Simulation summary

Li2ScBS4 in I-4, tetragonal
functional: DFT-r2SCAN
lattice parameter a: 5.502 Å
c lattice constant: 10.07 Å
crystallographic density Dx: 2.156 g/cm3
average distance from each atom to its closest neighbor: 2.143 Å

ordered AlAs0.5Sb0.5 in R3m, rhombohedral, +1% uniaxial strain along [11-20]
functional: LAK
atomic volume: 27.2 Å³ per atom

K4NiP2S8 in P-1, triclinic
functional: GW (G₀W₀@r²SCAN)
theoretical electronic band gap: 3.12 eV

SnSiGe4N8 in Pm, monoclinic
functional: r²SCAN+D3(BJ)-ATM
theoretical electronic band gap: 2.41 eV

AlAgZn in P-6m2, hexagonal, on the lattice of MgAgZn
functional: DFT-HSE06
theoretical electronic band gap: 0.00 eV

KBa2AgBr6 in R3
functional: DFT-r2SCAN
heat of formation: -2.05 eV/atom

Rh2Cu3 in R-3m, +1.5% biaxial strain in the (0001) plane, other dimensions held
functional: r²SCAN+SOC
density of electronic states g(E) within roughly 0.2 eV on either side of the Fermi level: 0.881 states/eV per atom
strain energy: 8.293 meV atom⁻¹
average in-plane normal stress (+ tensile, − compressive): 6.665 GPa

SrCaSeTe in R3m, rhombohedral
functional: DFT-r2SCAN
lattice parameter a: 4.471 Å
c lattice constant: 22.00 Å
crystallographic density Dx: 4.372 g/cm3
average distance from each atom to its closest neighbor: 3.109 Å

HfTa3C4 in Cmmm, orthorhombic
functional: DFT (LDA)
atomic volume: 11.0 Å³ per atom

AsBi3P2 in Cm, monoclinic
functional: AFQMC
E_coh per atom: 2.860 eV/atom

CoPdGe2Si2 in R-3m, rhombohedral
functional: DFT-PBEsol
product of resistivity and electron mean free path in the ab plane: 15.77 10⁻¹⁶ Ω m²
ρ0λ along c: 21.66 10⁻¹⁶ Ω m²
VRH Poisson's ratio: 0.393
longitudinal sound speed in the polycrystalline material: 5.217 km/s
polycrystalline transverse sound velocity: 2.194 km/s
θD from the mean sound velocity: 299.3 K

TaGaP in P4/nmm
functional: HSE03
atomic volume: 15.8 Å³ per atom

ZrMo2C in P6_3/mmc, hexagonal
functional: PET-OMat-S (machine-learned potential)
remark: without LO-TO splitting
highest phonon wavenumber at q = 0 (without LO–TO splitting): 596 cm⁻¹

Mg3Al2O6 in R3m, rhombohedral
functional: DFT-r2SCAN
crystallographic density Dx: 3.226 g/cm3
average distance from each atom to its closest neighbor: 1.916 Å
lattice parameter a: 3.137 Å
c lattice constant: 40.39 Å
first-shell ⟨d⟩ at the Al site: 1.943 Å

Ga3P2Sb in I-4m2, tetragonal, +1.6% biaxial strain in the (001) plane
functional: DFT-r2SCAN
strain energy: 4.295 meV atom⁻¹
average in-plane normal stress (+ tensile, − compressive): 1.910 GPa

YInW2O8 in P-3m1, trigonal
functional: DFT-PBEsol
reciprocal of the direction-averaged inverse hole effective mass: 1.795 m₀
G_VRH: 11.98 GPa
aggregate Young's modulus Y (VRH): 32.12 GPa
C11: 69.12 GPa
C12: 37.46 GPa

ScAlN2 in Pmc21
functional: DFT-PBEsol
atomic volume: 11.7 Å³ per atom

magnesium germanium phosphide (MgGeP2) in I-42d, tetragonal
functional: DFT-PBEsol
remark: doubtful
static dielectric constant: 12.1

TiGeSi2O8 in Immm, -0.8% biaxial strain in the (001) plane
functional: optB88-vdW
theoretical Eg^dir: 1.544 eV

CdHgZn2S4 in R3m
functional: DFT-HSE06
electron effective mass: 0.16 m₀

Mg2CaBN3 in P6_3/mmc, hexagonal, -1% biaxial strain in the (0001) plane
functional: LAK
strain energy: 1.819 meV atom⁻¹
average in-plane normal stress (+ tensile, − compressive): -2.011 GPa

Ca2RhNiZn in Imm2, orthorhombic, at 6 GPa
functional: DFT-HSE06
remark: without LO-TO splitting
highest phonon wavenumber at q = 0 (without LO–TO splitting): 241 cm⁻¹

TiTaRe2 in Pmmm, orthorhombic
functional: DFT-r2SCAN
crystallographic density Dx: 16.02 g/cm3
average distance from each atom to its closest neighbor: 2.688 Å
lattice parameter a: 3.139 Å
b lattice parameter: 4.363 Å
c lattice constant: 4.549 Å
average distance from the Re site to its 8 nearest neighbors: 2.726 Å

HfWSe2Te2 in P-6m2, hexagonal, on the lattice of VWSe2Te2
functional: rVV10
density of electronic states g(E) within roughly 0.2 eV on either side of the Fermi level: 0.692 states/eV per atom